{"formula": "TlBi8In2RhTa4O28", "sg": "P1", "xc": "HSE", "volume [Å³ per atom]": 14}
{"formula": "N₄NaTaW₂", "sg": "R3̄m", "xc": "r2SCAN+rVV10", "volume [Å³ per atom]": 10}
{"formula": "B₈Hg₄Sc₂Zr₃", "sg": "P3̄m1", "xc": "r²SCAN", "volume [Å³ per atom]": 14}
{"formula": "Hf₃Sc₂", "sg": "Cmcm", "xc": "r²SCAN", "volume [Å³ per atom]": 23}
{"formula": "MoN₈Ta₇", "sg": "Imm2", "xc": "r²SCAN", "volume [Å³ per atom]": 11}
{"formula": "Ge₁₅O₃₂Os", "sg": "C2", "xc": "r2SCANh", "volume [Å³ per atom]": 9}
{"formula": "Rh2AlB2", "sg": "Cmmm", "xc": "r²SCAN", "volume [Å³ per atom]": 11}
{"formula": "As₂BeSi₅", "sg": "P4̄m2", "xc": "r²SCAN", "volume [Å³ per atom]": 20}